Q: What does r²SCAN give for Rb₂LaNb₂O₇Cl (P4/mmm, #123)?
A: The average atomic basin volume of rubidium from Bader analysis is 27.1 Å3, the average atomic basin volume of lanthanum from Bader analysis is 17.3 Å3, the average atomic basin volume of niobium from Bader analysis is 9.3 Å3, the average atomic basin volume of oxygen from Bader analysis is 14.9 Å3 and the average atomic basin volume of chlorine from Bader analysis is 33.4 Å3.

Q: What does r²SCAN give for Sr₂MgIn (P4/mmm, #123)?
A: The magnitude of e²qQ/h at the Mg site is 3.49 MHz, the highest ν_NQR(Mg) is 1.05 MHz, the principal EFG component Vzz at the In site is 7.78 ×10²¹ V/m², the In quadrupolar asymmetry parameter ηQ is 0.00, the magnitude of e²qQ/h at the In site is 145 MHz and the highest ν_NQR(In) is 24.2 MHz.

Q: What does r2SCAN+rVV10 give for C₁₃H₁₇NO₃ (Cc, #9)?
A: The formation energy relative to the convex hull is 148 meV atom⁻¹, the cohesive energy (E_coh) is 4.76 eV atom⁻¹ and the density is 1.31 g/cm3.

Q: What does r²SCAN give for CoBe₃ (I4/mmm, #139)?
A: The density of states at the Fermi level is 0.095 per eV per atom.

Q: What does r²SCAN give for La2ScSnC (P4/mmm)?
A: The real relative permittivity (n² − k²) at 633 nm is 6.7 and the imaginary part of the dielectric function at 633 nm is 16.

Q: What does r2SCAN+rVV10 give for FrSeH (I4/m, #87)?
A: The electron effective mass in the ab plane is 0.26 m₀ and the electron effective mass along the c axis is 0.28 m₀.

Task: estimate the r²SCAN result for KRuInH₆ (P312, #149).
Answer: V/N 13 A^3/atom

Q: What does r²SCAN give for BaLa7Mg5Nb3O24 (P1)?
A: The effective hole mass parallel to a is 0.97 m₀ and the hole effective mass along [001] is 20 m₀.

Task: estimate the r²SCAN result for Ta3O6N (Cm).
Answer: shear modulus μ 82.9 GPa, modulus of elasticity in tension 220 GPa, Poisson ratio 0.33, density 7.89 g/cm3, B 214 GPa and universal elastic anisotropy index 1.2

Task: estimate the r2SCAN+U+rVV10 result for HgV₂Cl₄ (C2/m, #12).
Answer: formation energy per atom -1.3 eV atom⁻¹

Q: What does r²SCAN give for Y₈RhGa₃ (P6₃mc, #186)?
A: The calculated electronic band gap is 0.0 eV.

Task: estimate the r2SCAN+rVV10 result for C₁₂H₁₀Cl₂HgN₂ (P-1, #2).
Answer: hole effective mass at 6° from [011] 1.2 m₀ and valence-band hole effective mass at an angle of 8° to the reciprocal axis a* 11 m₀